Computed values

slab model of the tetragonal ZrO2 (100) surface (P42/nmc, free-standing, 8 cation layers), indexed on a 3.6 × 3.6 × 5.2 Å cell, with 1 × (O replaced by 2 F) on each face per 37 Å² cell by LDA on r²SCAN+rVV10 geometries (remark: not checked against measurements; it may have no barrier to the lower form; rough, as the bare film leaves this phase; only metastable) → energy change from the bare film (per O replaced by 2 F, taking up HF and giving off H2O, negative if favorable) -2.383 eV
unsupported 6-cation-layer (001) slab cleaved from ferroelectric o-Hf0.5Zr0.5O2 (Pca21), polar axis c, Hf and Zr in alternate planes, with 3 H2O taken up on each face per 26 Å² cell, faces named by its polarization as cut by r²SCAN+rVV10 (remark: this method missed its lab check; the film left that phase as it relaxed, and what it became depends on the search; rough, as the bare film leaves this phase) → energy change from the bare film (per H2O taken up, negative if favorable) -1.269 eV
unsupported 4-cation-layer (001) slab cleaved from ferroelectric o-HfO2 (Pca21), polar axis c, with 2 H2O taken up on each face and 1 × (H⁺ taken off on the positive face and H⁺ added on the negative face) per 26 Å² cell by r²SCAN on r²SCAN+rVV10 geometries (remark: not checked against measurements; rough, as the bare film leaves this phase) → energy change from the bare film (per cell, taking up H2O, negative if favorable) -6.080 eV